Simulation summary

- BaCuF4 (P4/mbm): DFT (PBEsol) heat of formation -2.69 eV atom⁻¹
- CdSnSSe (P-6m2): r2SCAN+rVV10 heat of formation -0.54 eV atom⁻¹
- CuAuHgSiSe$_4$ (#82): DFT (PBEsol) heat of formation -0.20 eV atom⁻¹
- CsLiSe (#131): PET-OMat-S (machine-learned potential) heat of formation -0.75 eV atom⁻¹
- BiSbSTeSe (#8): r2SCAN+rVV10 heat of formation -0.29 eV atom⁻¹
- CsAuSe3 (C2/c): DFT (PBEsol) heat of formation -0.47 eV atom⁻¹
- Ag$_2$LaPtGa (#107): rVV10 heat of formation -0.56 eV atom⁻¹
- KSbS (#11): r2SCAN meta-GGA heat of formation -0.80 eV atom⁻¹
- YInI4 (C2/m): rev-vdW-DF2 (remark: doubtful: it includes the strain energy of another functional's geometry) heat of formation -1.38 eV atom⁻¹
- YRh$_3$P (#107): HSE06 hybrid DFT heat of formation -1.12 eV atom⁻¹
- Mg$_2$CdZnO$_4$ (#8): r2SCAN-L (remark: doubtful: it includes the strain energy of another functional's geometry) heat of formation -2.07 eV atom⁻¹
- GeSb$_4$Se$_7$ (#164): TPSS (remark: doubtful: it includes the strain energy of another functional's geometry) heat of formation -0.28 eV atom⁻¹